DFT results

compound & system & functional & remark & sum of the lowest formation energy and the long-range migration barrier, charge +2 [eV] \\
\hline
oxygen vacancy in amorphous In$_{2}$O$_{3}$ & E$_{F}$ at CBM, ½O$_{2}$ as reference state, 180-atom structure no. 5 & r²SCAN & a learned potential made the glass; not checked against measurements & 2.06 \\
low-density a-InGaZnO$_{4}$ containing one V_O, ρ = 5.24 g cm⁻³ & averaged over samples, Fermi level at E$_{C}$, chemical potential from ½O$_{2}$ & r²SCAN & a learned potential made the glass; not checked against measurements & 3.78 \\
oxygen vacancy in amorphous Ga–Zn–O (Ga:Zn = 1:5) & averaged over samples, Fermi level at E$_{C}$, chemical potential from ½O$_{2}$ & HSE06 & a learned potential made the glass; not checked against measurements & 4.34 \\
oxygen vacancy in amorphous In–Zn–O (In:Zn = 5:1) & E$_{F}$ at CBM, ½O$_{2}$ as reference state, 174-atom structure no. 4 & HISS & a learned potential made the glass; not checked against measurements; corrected for the glass's own relaxation & 3.37 \\